carbon occupying interstitial sites at the (011) twin boundary of MnP-structured NiSi (1.51 solute atoms/nm²) was studied in r2SCAN (remark: not checked against measurements), where its E_seg at the most stable site vs. the same site type in bulk NiSi (negative if bound) equals -0.66 eV.